First-principles data

BEEF-vdW predicts that Sr3ScTa2O9 (space group P-3m1, trigonal) has a N(E) within ~0.4 eV of EF of 0.192 states/eV per atom.

PBEsol gives Hf2Ge (space group I4/mcm, tetragonal) a N(E) within ~0.4 eV of EF of 0.440 states/eV per atom.

r2SCAN predicts that the (010) surface of Cd5ZnO6 (space group C2/m) (14.7 Å film) has a specific surface energy of 1.4 J m⁻².

MACE-MPA-0 (machine-learned potential) predicts that Cd2Hg3Te5 (space group Imm2) has a formation enthalpy of -0.3 eV per atom.

r2SCAN predicts that the point defect Cd(Sb) in Sn4SbAs2 (space group I-42m, tetragonal) (1 in every 5 substituted) has an a-axis lattice constant of 5.754 Å, a c lattice constant of 12.81 Å, an average nearest-neighbor distance at the 4-coordinate dopant site of 2.914 Å and a relative variation of the volume per atom of -0.796 %.

r2SCAN gives Ga substituting for Al in Cu2AlS3 (space group Cc) (1 in 6) an a-axis lattice constant of 6.456 Å, a lattice constant b of 11.17 Å, a c lattice constant of 6.402 Å, an average nearest-neighbor distance at the 4-coordinate dopant site of 2.292 Å and a relative variation of the volume per atom of 0.080 %.

PBEsol predicts that TiNi2Al5 (space group I4/mmm, tetragonal) has a formation enthalpy of -0.6 eV per atom.

HSEsol predicts that the (010) surface of SrBiO2Cl (space group P21/m) (4.2 Å film) has an E_vac − E_CBM of 2.4 eV.

MACE-MPA-0 (machine-learned potential) gives the point defect Hf(Ga)× (site 3 of 3) in HfGa2 (space group Cmmm, orthorhombic) (36-atom host supercell, Hf-rich regime) a defect formation energy of 0.1 eV.

r2SCAN predicts that In2Al5P3Sb4 (space group R3m, rhombohedral) has an a-axis lattice constant of 4.233 Å and a c lattice constant of 72.91 Å.

OFR2 gives Zr4TiC5 (space group R-3m, rhombohedral) a N(E) within ~0.4 eV of EF of 0.161 states/eV per atom.

HSE06 predicts that the ZrCu3(10-10) surface (space group P6_3/mmc, hexagonal) (9.7 Å thick) (remark: doubtful: it includes the strain energy of another functional's geometry) has a specific surface energy of 1.5 J m⁻².